Relaxed structures from a DFT study of interstitial O near the interface of Al2O3 on As-terminated In0.5Ga0.5As(001)

They can include metastable forms and reference structures, such as a clean host or a free molecule. Learned potentials proposed many of the starting structures, and made any amorphous part.

A periodic cell (Al58As56Ga24H4In24O82, charge -2), relaxed in r2SCAN:
248
Lattice="11.849 0 0 0 11.7451 0 -0.5169 -0.4714 31.2563" pbc="T T T"
As 7.916 2.078 0.232
As 4.156 4.72 0.236
As 0.989 0.738 0.29
As 0.651 6.498 0.309
As 10.637 4.817 0.376
H 5.253 5.751 0.449
As 8.061 7.735 0.38
As 3.403 9.342 0.501
As 9.588 9.688 0.692
In 5.695 8.744 1.532
In 11.802 2.755 1.565
Ga 2.661 11.423 1.626
Ga 8.49 0.002 1.742
In 5.704 2.95 1.67
Ga 2.554 5.752 1.818
In 11.741 8.535 1.815
Ga 9.032 5.895 1.895
As 4.116 1.295 3.023
As 10.058 1.388 3.107
As 7.375 4.401 3.129
As 4.127 7.2 3.162
As 7.2 10.172 3.204
As 1.408 4.146 3.283
As 1.377 10.089 3.3
As 10.155 7.296 3.511
Ga 2.84 2.734 4.645
Ga 8.676 2.823 4.586
In 11.576 11.608 4.635
In 5.651 -0.071 4.662
In 5.688 5.736 4.659
Ga 2.784 8.629 4.687
Ga 8.636 8.753 4.739
In 11.714 5.646 4.782
As 1.41 1.293 6.1
As 7.318 1.362 6.105
As 4.16 4.208 6.15
As 7.272 7.229 6.145
As 4.111 10.149 6.149
As 10.013 4.227 6.164
As 1.444 7.177 6.191
As 10.024 10.181 6.188
Ga 8.668 -0.093 7.604
In 5.749 2.782 7.645
In 11.671 2.766 7.586
Ga 2.791 5.689 7.604
Ga 8.656 5.753 7.591
In 5.71 8.699 7.64
In 11.646 8.662 7.611
Ga 2.743 11.59 7.613
As 4.126 1.305 9.093
As 10.058 1.326 9.069
As 1.403 4.254 9.064
As 7.315 4.298 9.098
As 4.128 7.166 9.067
As 10.024 7.204 9.079
As 1.392 10.131 9.095
As 7.324 10.179 9.086
Ga 2.768 2.798 10.536
Ga 8.713 2.818 10.509
In 11.613 5.697 10.526
Ga 2.756 8.613 10.524
In 5.741 -0.13 10.595
In 11.644 -0.136 10.561
In 5.692 5.736 10.594
Ga 8.678 8.705 10.559
As 1.375 1.383 12
As 7.356 1.409 12.007
As 10.068 4.203 12.03
As 1.352 7.161 11.982
As 7.3 7.226 12.02
As 4.168 10.041 11.967
As 10.061 10.159 12.047
As 4.114 4.23 12.065
Ga 2.788 -0.173 13.29
Ga 8.66 5.698 13.404
Ga 8.742 -0.014 13.481
Ga 2.655 5.671 13.477
In -0.2 8.635 13.499
In -0.185 2.796 13.609
In 5.794 2.833 13.572
In 5.739 8.657 13.598
As 4.14 1.217 14.773
As 1.404 10.243 14.79
As 3.989 7.128 14.907
As 9.968 7.122 14.873
As 7.396 10.29 14.895
As 10.089 1.361 15.145
As 1.359 4.267 15.136
As 7.326 4.421 15.054
Ga 8.755 8.763 16.293
Ga 2.847 8.879 16.255
In 5.627 -0.181 16.42
Ga 2.776 2.527 16.364
Ga 8.679 2.95 16.529
In 5.5 5.731 16.545
In 11.501 5.785 16.54
In -0.129 -0.228 16.58
As 0.739 7.999 17.493
As 6.599 7.954 17.513
As 4.594 3.514 17.635
As 2.07 0.583 17.719
H 8.434 0.339 17.757
As 7.326 1.373 17.841
As 4.67 9.57 17.846
As 10.606 9.475 17.893
As 9.987 4.541 18.333
H 1.057 7.73 18.948
Al 3.054 3.92 19.351
O 9.642 -0.142 19.736
O 1.449 4.642 19.675
O 6.956 5.894 19.831
Al 6.979 7.841 19.924
Al 1.567 1.09 20.017
O 0.016 2.038 20.009
Al -0.136 3.828 19.956
Al 8.673 5.732 20.136
O 7.024 9.634 20.169
O 4.587 0.268 20.283
Al 7.5 1.773 20.314
O 2.817 2.431 20.426
O 3.842 5.189 20.378
Al 10.414 1.148 20.527
O 8.825 7.51 20.527
Al 8.418 10.696 20.513
O 9.159 2.446 20.589
O 6.038 2.692 20.737
Al 5.737 10.825 20.704
Al 4.465 1.852 20.818
Al 5.491 5.721 20.833
Al 2.201 5.817 20.944
O 7.211 0.164 21.02
O 5.509 7.519 20.997
O 1.188 -0.093 21.229
O 2.729 7.535 21.23
O 0.464 6.401 21.462
O 11.174 4.005 21.673
Al 9.947 8.317 21.698
O 8.761 5.09 21.816
O -0.203 8.928 21.762
Al 4.22 8.309 21.91
O 9.225 9.928 21.88
O 4.819 10.02 22.042
Al 9.366 3.407 22.142
Al 1.203 7.872 22.196
O 10.513 0.776 22.282
O 5.938 4.991 22.321
Al 0.732 10.433 22.339
O 2.05 4.729 22.411
O 4.316 2.532 22.534
Al 6.105 3.3 22.475
O 7.794 2.58 22.646
Al 0.297 5.144 22.708
Al 2.719 3.227 22.916
O 2.023 9.393 22.937
O 9.596 7.338 23.196
Al 9.798 10.953 23.222
O 1.272 2.373 23.344
Al 8.325 6.073 23.278
Al -0.375 1.786 23.387
O 4.199 7.701 23.595
Al 4.818 10.931 23.635
O 5.879 0.737 23.731
O 10.207 2.97 23.738
O 1.549 7.071 23.74
O -0.336 10.792 23.759
O 8.441 0.04 23.97
Al 7.458 1.501 24.021
O 3.536 0.402 24.226
O 6.905 6.569 24.22
O 6.12 3.159 24.333
O -0.36 5.321 24.403
Al 2.691 8.457 24.372
O 6.202 9.989 24.393
Al 4.623 1.867 24.479
O 8.521 4.799 24.5
O 9.305 9.624 24.543
O 3.193 3.196 24.699
Al 5.323 7.062 24.763
Al 10.006 8.054 24.837
O 3.79 9.846 24.883
O 0.026 1.268 25.035
Al 10.138 4.242 24.989
Al 6.676 4.792 24.988
Al 7.812 10.405 24.966
Al 1.538 2.229 25.316
O 4.937 5.419 25.29
Al 0.796 6.604 25.307
O -0.169 8.195 25.287
Al -0.133 11.345 25.456
O 7.914 1.688 25.797
Al 3.491 4.567 25.836
Al 2.993 11.274 25.78
O 2.199 5.663 26.004
O 2.215 8.03 26.038
Al 5.394 9.766 25.999
O 1.292 10.512 26.058
O 9.351 7.238 26.192
O 4.961 1.895 26.273
O 5.354 8.007 26.296
O 10.229 -0.003 26.434
O 2.469 1.137 26.401
O 0.906 3.395 26.386
O 9.9 3.422 26.52
Al 9.528 1.656 26.616
O 7.189 10.168 26.609
Al 6.559 2.42 26.677
O 6.793 4.186 26.674
Al 0.805 8.877 26.851
O 4.469 11.01 26.884
O 0.304 6.769 27.333
O 3.597 3.793 27.438
Al 2.202 6.765 27.523
Al 3.526 1.995 27.562
O 11.022 9.359 27.627
Al 9.968 7.919 27.656
Al 5.198 7.582 28.04
Al 1.081 3.593 28.074
Al 10.631 11.042 28.084
O 3.889 6.426 28.22
Al 6.73 4.829 28.299
Al 7.683 10.038 28.3
O 0.209 0.093 28.434
O 9.375 1.916 28.406
O 6.905 2.057 28.356
Al 9.691 3.696 28.354
O 1.843 8.428 28.401
O 6.584 6.574 28.506
O 8.403 8.455 28.512
Al 4.74 11.202 28.644
O 11.336 4.194 28.689
O 1.788 5.191 28.725
O 2.009 2.222 28.768
O 8.399 4.838 28.83
O 4.686 9.122 28.764
O 9.004 11.141 28.769
O 4.498 1.297 28.913
Al 3.643 4.788 28.971
Al -0.085 5.933 28.96
O 10.141 6.764 28.995
O 6.52 11.162 29.025
O 2.936 11.08 29.147
Al 7.987 0.849 29.178
O 5.435 4.075 29.23
Al 8.31 6.757 29.289
Al 1.56 0.567 29.376
Al 2.969 9.309 29.408
Al 5.707 2.336 29.658
H 9.435 9.431 30.507

A periodic cell (Al58As56Ga24H4In24O82, charge -2), relaxed in r2SCAN:
248
Lattice="11.849 0 0 0 11.7451 0 -0.5169 -0.4714 31.2563" pbc="T T T"
As 0.829 0.758 0.215
As 4.147 4.775 0.248
As 7.977 2.08 0.253
As 0.551 6.527 0.324
As 7.82 7.614 0.306
As 10.522 4.855 0.353
H 5.25 5.78 0.545
As 9.357 9.563 0.621
As 3.435 9.386 0.665
In 11.69 2.798 1.534
In 5.727 8.676 1.647
Ga 2.551 11.467 1.593
In 5.654 2.96 1.672
Ga 8.454 11.706 1.716
Ga 2.503 5.769 1.809
In 11.565 8.574 1.785
Ga 8.869 5.944 1.86
As 4.031 1.315 3.001
As 10.014 1.368 3.097
As 7.325 4.378 3.142
As 4.057 7.19 3.2
As 1.34 4.154 3.254
As 1.264 10.103 3.257
As 7.163 10.21 3.258
As 10.058 7.282 3.498
Ga 2.776 2.755 4.63
Ga 8.627 2.8 4.578
In 11.517 11.613 4.646
In 5.573 -0.045 4.653
In 5.633 5.716 4.666
Ga 2.697 8.649 4.657
Ga 8.589 8.768 4.746
In 11.647 5.659 4.751
As 1.365 1.298 6.095
As 7.259 1.363 6.107
As 9.967 4.225 6.146
As 7.223 7.225 6.139
As 4.043 10.156 6.129
As 4.1 4.203 6.158
As 1.379 7.183 6.173
As 9.978 10.182 6.205
Ga 8.613 -0.094 7.601
In 5.704 2.788 7.646
In 11.627 2.776 7.571
Ga 2.736 5.701 7.589
Ga 8.613 5.749 7.576
In 5.654 8.704 7.612
In 11.603 8.662 7.611
Ga 2.7 11.597 7.605
As 4.092 1.301 9.092
As 10.018 1.329 9.055
As 1.364 4.254 9.057
As 7.283 4.296 9.095
As 4.085 7.172 9.054
As 9.986 7.195 9.074
As 1.358 10.128 9.091
As 7.277 10.168 9.077
In 11.612 -0.13 10.539
Ga 2.738 2.799 10.523
Ga 8.685 2.816 10.501
In 11.582 5.696 10.52
Ga 2.725 8.614 10.519
Ga 8.64 8.696 10.543
In 5.712 -0.133 10.589
In 5.658 5.741 10.57
As 1.351 1.375 11.987
As 7.339 1.399 12.002
As 4.095 4.229 12.05
As 10.047 4.196 12.029
As 1.333 7.15 11.98
As 7.271 7.213 12.008
As 4.144 10.038 11.966
As 10.037 10.155 12.022
Ga 2.767 -0.171 13.284
Ga 8.636 5.689 13.392
Ga 8.732 -0.028 13.466
In 5.782 2.837 13.55
Ga 2.646 5.66 13.471
In -0.22 8.64 13.471
In -0.194 2.791 13.597
In 5.717 8.642 13.58
As 4.136 1.22 14.759
As 9.948 7.131 14.844
As 1.402 10.222 14.78
As 3.981 7.114 14.913
As 7.389 10.261 14.872
As 10.102 1.331 15.131
As 1.371 4.24 15.131
As 7.323 4.399 15.052
Ga 8.752 8.759 16.29
Ga 2.843 8.867 16.261
In 5.618 -0.214 16.371
Ga 2.79 2.495 16.388
Ga 8.702 2.913 16.5
In 5.512 5.724 16.54
In 11.51 5.795 16.462
In -0.102 -0.248 16.575
As 0.73 7.989 17.487
As 6.586 7.954 17.523
As 2.135 0.508 17.712
As 4.598 3.517 17.664
H 8.434 0.283 17.774
As 7.32 1.322 17.789
As 10.602 9.467 17.889
As 4.666 9.58 17.856
As 10.019 4.516 18.232
H 1.032 7.682 18.941
Al 3.092 3.952 19.393
O 1.503 4.717 19.689
O 0.048 2.033 19.796
Al -0.073 3.814 19.825
O 6.938 5.864 19.805
O 9.749 -0.251 19.898
Al 7.006 7.823 19.92
Al 1.573 1.072 19.981
Al 8.676 5.618 20.027
Al 7.482 1.742 20.221
O 7.043 9.61 20.197
O 4.619 0.309 20.345
O 2.82 2.437 20.427
O 9.115 2.418 20.395
O 8.834 7.408 20.424
Al 10.462 1.187 20.463
O 3.914 5.196 20.47
Al 8.445 10.659 20.606
O 6.093 2.756 20.738
Al 5.743 10.81 20.692
Al 4.494 1.913 20.814
Al 5.554 5.73 20.873
O 7.224 0.153 21.007
Al 2.25 5.879 20.991
O 5.555 7.502 21.112
O 1.053 -0.082 21.193
O 2.734 7.551 21.437
O 11.278 3.907 21.551
O 0.512 6.41 21.588
O 8.79 4.881 21.651
Al 9.881 8.12 21.711
O -0.298 8.865 21.878
Al 9.453 3.2 22.041
O 9.143 9.738 21.95
Al 4.257 8.302 22.058
O 4.831 10.023 22.06
O 10.519 1.346 22.211
Al 0.628 10.433 22.306
O 2.151 4.761 22.408
O 6.295 5.099 22.391
Al 1.147 7.878 22.409
O 4.395 2.643 22.513
Al 6.24 3.296 22.485
O 7.855 2.467 22.649
Al 0.362 4.981 22.591
Al 2.804 3.283 22.981
Al 7.964 5.878 22.952
O 1.922 9.467 23.022
O 9.326 7.103 23.067
Al 11.438 2.132 23.43
O 1.336 2.445 23.444
Al 9.687 10.39 23.467
Al 4.838 10.982 23.621
O 5.96 0.739 23.744
O 11.36 10.871 23.719
O 10.115 3.264 23.752
O 4.137 7.754 23.769
O 8.502 -0.205 24.025
Al 7.608 1.317 23.965
O 3.602 0.55 24.143
O 1.235 7.375 24.13
O 7.093 7.071 24.242
O 6.115 3.205 24.293
O 0.04 4.92 24.294
O 6.132 9.978 24.441
Al 4.726 1.952 24.475
O 8.357 5.011 24.524
Al 2.587 8.615 24.571
O 3.298 3.37 24.725
O 9.088 9.223 24.687
Al 5.436 7.238 24.873
Al 8.883 7.417 24.894
O 3.758 10.007 24.864
Al 10.145 4.592 24.977
O -0.132 1.545 25.113
Al 6.687 4.656 25.137
Al 7.719 10.284 25.074
Al -0.136 -0.196 25.335
Al 1.521 2.472 25.34
O 5.132 5.53 25.311
Al 0.721 6.192 25.406
O 10.522 6.489 25.474
Al 3.02 -0.248 25.678
O 8.023 1.64 25.725
Al 3.622 4.72 25.892
O 1.331 10.803 25.88
O 2.454 5.978 26.009
Al 5.271 9.877 26.057
O 2.481 1.342 26.317
O 5.02 1.893 26.271
O 2.201 8.489 26.323
O 10.302 -0.002 26.412
O 9.969 3.537 26.434
O 1.068 3.701 26.434
O 5.332 8.15 26.395
Al 9.692 1.738 26.478
Al 6.658 2.244 26.707
O 6.835 3.98 26.711
O 8.739 7.521 26.704
O 7.061 10.336 26.674
O 4.351 11.137 26.918
Al 10.558 7.49 27.065
O 11.138 9.216 27.162
O 0.398 6.695 27.267
Al 1.118 9.587 27.33
O 3.674 3.901 27.489
Al 2.301 7.074 27.545
Al 3.557 2.086 27.553
Al 10.592 10.785 27.905
O 6.561 6.321 28.098
Al 1.169 3.703 28.155
Al 5.5 7.758 28.201
O 9.505 1.902 28.291
Al 9.785 3.717 28.26
Al 6.822 4.646 28.333
O 0.424 11.125 28.342
O 7.003 2.075 28.41
O 3.961 6.669 28.369
Al 8.288 6.916 28.371
Al 7.484 10.1 28.375
O 8.528 4.877 28.619
O 1.89 2.142 28.687
O -0.455 4.242 28.709
O 10.173 6.913 28.717
O 1.808 8.537 28.675
O 9.015 11.01 28.691
Al 4.705 11.268 28.689
O 1.856 5.273 28.801
O 7.303 8.451 28.756
O 4.692 9.298 28.828
O 4.485 1.379 28.909
Al 3.727 4.981 29.009
Al -0.07 5.986 29.037
O 6.498 -0.389 29.071
Al 8.105 0.853 29.177
O 5.5 4.06 29.325
O 2.938 11.115 29.252
Al 1.501 0.476 29.358
Al 3.07 9.344 29.623
Al 5.749 2.315 29.702
H 9.244 9.299 30.441

A periodic cell (Al58As56Ga24H4In24O82, charge -1, net moment 1 μB), relaxed in r2SCAN:
248
Lattice="11.849 0 0 0 11.7451 0 -0.5169 -0.4714 31.2563" pbc="T T T"
As 7.91 2.076 0.212
As 4.147 4.714 0.222
As 0.993 0.754 0.319
As 0.659 6.524 0.288
As 10.646 4.849 0.38
H 5.223 5.771 0.416
As 8.1 7.726 0.388
As 3.862 9.874 0.527
As 9.595 9.705 0.679
In 11.805 2.792 1.569
Ga 8.511 0.03 1.731
In 5.739 2.997 1.652
In 5.867 8.689 1.672
Ga 2.534 5.728 1.79
In 11.73 8.552 1.809
Ga 2.657 11.642 1.785
Ga 9.068 5.916 1.925
As 4.182 1.395 3.101
As 10.07 1.421 3.099
As 7.4 4.434 3.125
As 4.089 7.235 3.11
As 1.412 4.169 3.298
As 1.408 10.1 3.273
As 7.278 10.227 3.265
As 10.184 7.329 3.532
Ga 8.697 2.854 4.597
In 5.717 5.793 4.631
In 11.605 11.646 4.619
In 5.683 -0.044 4.709
Ga 2.861 2.805 4.692
Ga 2.806 8.672 4.7
In 11.735 5.679 4.806
Ga 8.692 8.794 4.786
As 1.434 1.323 6.097
As 7.349 1.403 6.12
As 7.29 7.268 6.142
As 4.193 4.286 6.151
As 10.033 4.254 6.17
As 1.472 7.215 6.195
As 4.132 10.174 6.161
As 10.08 10.227 6.205
Ga 8.701 -0.057 7.62
In 11.69 2.79 7.596
Ga 2.816 5.737 7.625
Ga 8.67 5.779 7.597
In 11.681 8.696 7.635
Ga 2.76 11.623 7.624
In 5.772 2.832 7.651
In 5.734 8.726 7.66
As 4.148 1.343 9.084
As 10.083 1.358 9.082
As 1.424 4.286 9.06
As 7.336 4.332 9.108
As 4.153 7.201 9.084
As 10.043 7.232 9.074
As 1.42 10.165 9.109
As 7.352 10.211 9.086
Ga 2.785 2.827 10.538
Ga 8.731 2.846 10.522
In 11.629 5.723 10.53
Ga 2.778 8.644 10.542
In 5.761 -0.097 10.596
In 11.663 -0.111 10.578
In 5.71 5.762 10.613
Ga 8.699 8.731 10.565
As 1.395 1.411 12.002
As 7.373 1.433 12.01
As 10.087 4.23 12.035
As 1.367 7.187 11.982
As 7.322 7.253 12.023
As 4.193 10.071 11.971
As 4.13 4.25 12.068
As 10.079 10.179 12.052
Ga 2.803 -0.149 13.293
Ga 8.675 5.72 13.412
Ga 8.755 0.005 13.488
Ga 2.667 5.691 13.479
In -0.186 8.652 13.509
In -0.171 2.817 13.615
In 5.807 2.851 13.579
In 5.758 8.677 13.605
As 4.152 1.236 14.775
As 1.422 10.262 14.789
As 4.004 7.144 14.903
As 9.983 7.141 14.881
As 7.41 10.307 14.9
As 10.103 1.378 15.145
As 1.373 4.287 15.138
As 7.336 4.439 15.055
Ga 8.768 8.781 16.303
Ga 2.858 8.889 16.255
In 5.63 -0.172 16.419
Ga 2.786 2.544 16.366
Ga 8.688 2.964 16.528
In 11.511 5.795 16.547
In -0.117 -0.216 16.579
In 5.505 5.739 16.55
As 0.754 8.009 17.491
As 6.609 7.958 17.512
As 4.598 3.522 17.645
H 8.438 0.346 17.741
As 2.083 0.596 17.717
As 7.329 1.38 17.825
As 4.682 9.577 17.846
As 10.624 9.488 17.899
As 9.986 4.536 18.322
H 1.083 7.75 18.945
Al 3.044 3.905 19.357
O 9.618 -0.168 19.729
O 1.437 4.624 19.678
O 6.941 5.874 19.829
Al -0.147 3.801 19.943
Al 6.965 7.82 19.925
Al 1.558 1.073 20.017
O 0 2.011 20
Al 8.661 5.713 20.126
O 7.005 9.61 20.174
O 4.561 0.252 20.279
Al 7.483 1.752 20.294
O 3.83 5.166 20.396
Al 10.396 1.122 20.515
O 2.801 2.422 20.45
O 8.813 7.488 20.521
Al 8.396 10.675 20.513
O 9.141 2.422 20.579
O 6.026 2.676 20.733
Al 5.712 10.802 20.688
Al 4.454 1.834 20.816
Al 5.481 5.698 20.839
O 7.187 0.146 21.005
Al 2.186 5.796 20.951
O 5.496 7.496 21.001
O 1.178 -0.114 21.225
O 2.711 7.514 21.237
O 0.448 6.38 21.474
O 11.158 3.973 21.66
Al 9.935 8.293 21.692
O 8.75 5.067 21.805
O -0.216 8.906 21.762
Al 4.204 8.287 21.91
O 9.209 9.903 21.876
O 4.798 9.999 22.034
Al 9.349 3.382 22.128
Al 1.189 7.85 22.205
O 10.495 0.748 22.271
O 5.942 4.97 22.329
Al 0.722 10.41 22.332
O 2.03 4.704 22.416
O 4.312 2.507 22.538
Al 6.097 3.276 22.473
O 7.781 2.557 22.645
Al 0.273 5.106 22.695
Al 2.702 3.192 22.89
O 2.007 9.373 22.947
O 9.58 7.314 23.19
Al 9.786 10.928 23.211
O 1.256 2.341 23.334
Al 8.303 6.05 23.262
Al 11.456 1.759 23.373
O 4.183 7.684 23.598
Al 4.801 10.906 23.624
O 5.864 0.709 23.73
O 10.192 2.946 23.725
O 1.543 7.059 23.755
O -0.35 10.768 23.752
O 8.427 0.01 23.963
Al 7.446 1.47 24.009
O 3.517 0.376 24.222
O 6.894 6.553 24.22
O 6.107 3.131 24.339
O -0.378 5.295 24.393
Al 2.676 8.433 24.382
O 6.182 9.96 24.385
Al 4.605 1.842 24.465
O 8.502 4.778 24.488
O 9.293 9.601 24.545
O 3.172 3.169 24.687
Al 5.312 7.042 24.757
Al 9.987 8.027 24.83
O 3.774 9.824 24.885
O 0.002 1.248 25.027
Al 10.117 4.218 24.97
Al 6.661 4.773 24.975
Al 7.794 10.376 24.954
Al 1.519 2.206 25.299
O 4.922 5.399 25.284
Al 0.768 6.565 25.296
O -0.187 8.164 25.289
Al -0.15 11.322 25.441
O 7.905 1.662 25.786
Al 3.472 4.543 25.814
Al 2.971 11.249 25.773
O 2.182 5.643 25.995
Al 5.374 9.744 25.989
O 2.212 8.023 26.07
O 1.264 10.488 26.071
O 9.329 7.216 26.189
O 4.94 1.863 26.266
O 5.342 7.985 26.295
O 10.226 -0.025 26.438
O 2.442 1.109 26.396
O 0.888 3.37 26.377
O 9.885 3.402 26.505
Al 9.52 1.633 26.596
Al 6.542 2.399 26.645
O 7.168 10.151 26.602
O 6.78 4.165 26.666
Al 0.771 8.841 26.844
O 4.44 10.973 26.894
O 0.287 6.741 27.323
O 3.58 3.768 27.42
Al 3.509 1.972 27.54
Al 2.184 6.731 27.513
Al 9.938 7.901 27.65
O 11.001 9.331 27.632
Al 5.182 7.544 28.028
Al 1.058 3.568 28.063
Al 10.611 11.016 28.079
O 3.87 6.396 28.216
O 6.882 2.026 28.331
Al 9.671 3.677 28.325
Al 6.712 4.797 28.29
Al 7.659 10.017 28.291
O 9.357 1.897 28.39
O 0.174 0.057 28.497
O 6.565 6.541 28.513
O 1.8 8.37 28.453
O 8.375 8.432 28.511
Al 4.723 11.191 28.642
O 11.313 4.172 28.684
O 1.768 5.162 28.716
O 1.99 2.201 28.761
O 8.381 4.81 28.829
O 4.654 9.069 28.776
O 8.981 11.12 28.761
O 4.468 1.272 28.908
Al 3.623 4.754 28.949
Al -0.106 5.912 28.941
O 10.119 6.742 28.986
O 6.493 11.132 29.027
Al 7.977 0.835 29.153
O 5.413 4.044 29.221
O 2.91 11.047 29.155
Al 8.29 6.729 29.271
Al 1.545 0.558 29.384
Al 2.951 9.28 29.367
Al 5.691 2.306 29.633
H 9.431 9.428 30.489

A periodic cell (Al58As56Ga24H4In24O82, charge -2), relaxed in r2SCAN:
248
Lattice="11.849 0 0 0 11.7451 0 -0.5169 -0.4714 31.2563" pbc="T T T"
As 7.945 2.083 0.21
As 0.911 0.702 0.258
As 4.198 4.734 0.276
As 8.076 7.692 0.287
As 10.625 4.832 0.401
As 0.642 6.502 0.372
H 5.301 5.754 0.509
As 3.466 9.327 0.642
As 9.565 9.658 0.644
In 11.79 2.761 1.555
In 5.79 8.684 1.572
Ga 2.64 11.438 1.622
Ga 8.507 -0.006 1.705
In 5.73 2.952 1.675
Ga 2.584 5.742 1.848
In 11.697 8.56 1.83
Ga 9.005 5.923 1.885
As 4.11 1.302 3.01
As 10.064 1.378 3.099
As 7.388 4.398 3.142
As 4.153 7.185 3.196
As 7.238 10.18 3.212
As 1.411 4.131 3.283
As 1.366 10.096 3.301
As 10.139 7.295 3.52
Ga 2.843 2.731 4.65
Ga 8.685 2.818 4.583
In 11.572 11.61 4.644
In 5.646 11.665 4.642
In 5.699 5.711 4.685
Ga 2.793 8.633 4.682
In 11.71 5.642 4.769
Ga 8.646 8.76 4.756
As 1.412 1.292 6.105
As 7.314 1.356 6.094
As 4.114 10.153 6.148
As 4.157 4.197 6.167
As 10.018 4.225 6.163
As 1.443 7.176 6.179
As 7.276 7.229 6.153
As 10.03 10.184 6.206
Ga 8.663 -0.089 7.607
In 5.755 2.773 7.65
In 11.674 2.769 7.587
Ga 2.787 5.694 7.603
Ga 8.66 5.753 7.591
In 5.709 8.7 7.639
In 11.654 8.657 7.613
Ga 2.746 11.592 7.614
As 4.127 1.305 9.099
As 10.057 1.332 9.069
As 1.401 4.258 9.067
As 7.317 4.3 9.098
As 4.125 7.173 9.067
As 10.025 7.205 9.082
As 1.395 10.132 9.096
As 7.321 10.18 9.088
Ga 2.768 2.803 10.535
Ga 8.714 2.824 10.51
In 11.61 5.698 10.529
Ga 2.757 8.619 10.528
In 5.742 -0.128 10.6
In 11.646 -0.131 10.556
In 5.693 5.742 10.588
Ga 8.676 8.706 10.558
As 1.375 1.387 12.001
As 7.355 1.416 12.007
As 10.064 4.207 12.038
As 1.35 7.165 11.98
As 7.295 7.23 12.022
As 4.167 10.05 11.976
As 10.059 10.166 12.04
As 4.116 4.237 12.06
Ga 2.791 -0.159 13.3
Ga 8.65 5.699 13.409
Ga 8.743 -0.007 13.475
Ga 2.656 5.675 13.469
In -0.203 8.643 13.488
In -0.189 2.797 13.61
In 5.793 2.843 13.567
In 5.739 8.666 13.601
As 4.149 1.233 14.786
As 1.399 10.25 14.784
As 3.982 7.135 14.904
As 9.962 7.135 14.864
As 7.395 10.306 14.894
As 10.084 1.36 15.146
As 1.368 4.267 15.127
As 7.321 4.416 15.066
Ga 2.839 8.889 16.247
Ga 8.76 8.783 16.285
In 5.654 -0.146 16.436
Ga 2.781 2.536 16.377
Ga 8.675 2.933 16.539
In 5.495 5.743 16.541
In 11.51 5.793 16.504
In -0.129 -0.226 16.576
As 0.736 8 17.487
As 6.575 7.984 17.481
As 2.078 0.578 17.712
As 4.574 3.545 17.672
H 8.443 0.351 17.828
As 4.654 9.602 17.834
As 7.333 1.387 17.907
As 10.607 9.479 17.892
As 10.002 4.52 18.273
H 1.051 7.721 18.941
Al 3.036 3.931 19.391
O 1.439 4.661 19.713
O 6.904 5.902 19.746
O 9.675 -0.198 19.819
Al -0.15 3.805 19.928
Al 6.948 7.856 19.878
Al 1.544 1.077 19.999
O 0.002 2.023 19.981
Al 8.64 5.714 19.999
O 6.992 9.642 20.151
O 4.573 0.307 20.316
Al 7.501 1.791 20.421
O 2.779 2.427 20.441
O 8.78 7.498 20.416
O 3.848 5.151 20.492
Al 8.392 10.683 20.536
Al 10.437 1.115 20.587
O 9.181 2.409 20.603
Al 5.707 10.832 20.688
Al 4.449 1.899 20.823
O 6.025 2.75 20.753
Al 5.505 5.726 20.811
O 7.19 0.153 21.048
Al 2.176 5.814 21.009
O 5.505 7.511 21.031
O 1.074 -0.106 21.186
O 2.704 7.532 21.273
O 0.443 6.399 21.524
O 11.171 3.951 21.645
O 8.729 5.018 21.63
Al 9.85 8.238 21.679
O -0.295 8.898 21.803
O 9.149 9.864 21.911
Al 4.199 8.308 21.952
O 4.798 10.023 22.031
Al 9.346 3.419 22.137
Al 1.164 7.895 22.225
O 6.21 5.08 22.301
Al 0.645 10.438 22.324
O 10.485 0.796 22.368
O 4.302 2.62 22.523
Al 6.122 3.325 22.497
O 2.004 4.726 22.465
O 7.764 2.501 22.605
Al 0.225 5.083 22.695
O 1.966 9.458 22.925
Al 2.675 3.22 22.955
Al 7.909 5.92 23.013
O 9.331 7.167 23.048
Al 9.764 10.85 23.243
O 1.216 2.362 23.419
Al 11.348 1.927 23.453
O 4.112 7.75 23.65
Al 4.823 10.96 23.607
O 5.9 0.755 23.728
O 10.12 3.129 23.764
O 1.504 7.22 23.816
O 11.447 10.74 23.8
O 8.45 -0.084 24.041
Al 7.513 1.418 24
O 3.562 0.476 24.157
O 6.039 3.221 24.31
O 8.286 4.734 24.297
O 6.815 6.645 24.282
O -0.341 5.299 24.373
Al 2.59 8.582 24.438
O 6.144 9.974 24.391
Al 4.646 1.931 24.471
O 9.164 9.351 24.6
O 3.165 3.246 24.71
Al 9.72 7.679 24.723
Al 5.225 7.092 24.817
O 3.755 9.926 24.867
Al 6.592 4.825 25.029
Al 7.761 10.28 24.985
O -0.155 1.39 25.126
Al 9.904 4.61 25.089
Al 1.47 2.312 25.334
O 4.874 5.436 25.338
Al 0.744 6.581 25.267
Al -0.165 -0.339 25.422
O 11.327 7.848 25.379
Al 3.023 -0.348 25.697
O 7.964 1.696 25.75
Al 3.409 4.597 25.884
O 2.267 5.871 25.987
O 9.502 6.406 26.007
Al 5.335 9.802 26.012
O 1.334 10.703 25.951
O 2.008 8.305 26.157
O 2.47 1.222 26.334
O 4.985 1.899 26.266
O 5.235 8.051 26.329
O 0.998 3.51 26.441
O 10.292 -0.055 26.516
Al 9.63 1.687 26.531
O 9.866 3.495 26.483
O 7.106 10.199 26.614
Al 6.604 2.405 26.656
O 6.788 4.168 26.67
O 4.402 11.04 26.905
Al 10.666 7.429 27.164
Al 1.064 9.508 27.334
Al 3.533 2.003 27.542
O 3.568 3.8 27.473
O 0.397 6.596 27.465
Al 2.207 6.998 27.47
O 11.099 9.176 27.523
Al 5.223 7.578 28.069
Al 10.623 10.799 28.069
Al 1.09 3.526 28.158
O 9.437 1.89 28.334
O 6.953 2.087 28.345
Al 9.686 3.696 28.3
Al 6.739 4.786 28.309
O 3.819 6.49 28.263
Al 7.661 10.026 28.298
O 6.569 6.513 28.426
O 0.489 11.117 28.396
O 8.231 8.447 28.462
O 1.953 8.524 28.567
O 1.917 2.031 28.715
Al 4.785 11.247 28.65
O 11.329 4.085 28.75
O 8.411 4.82 28.81
O 10.198 6.713 28.786
O 4.792 9.13 28.826
O 9.041 11.094 28.779
O 4.51 1.331 28.891
O 1.784 5.021 28.921
Al 3.611 4.822 29.001
O 6.558 11.239 28.999
Al 8.044 0.847 29.132
Al -0.043 5.799 29.096
Al 8.39 6.806 29.054
O 5.424 4.072 29.241
O 3.057 11.048 29.278
Al 1.587 0.392 29.396
Al 5.738 2.341 29.644
Al 3.158 9.289 29.602
H 9.437 9.37 30.46
